First-principles data

[PBEsol] AlNbO₄ (P2/c, #13): ⟨d⟩ from the Al site to its 8 NNs = 2.181 Å
[r2SCAN] AlLuO₈Ta₂ (P2, #3): ⟨d⟩ from the Al site to its 8 NNs = 2.272 Å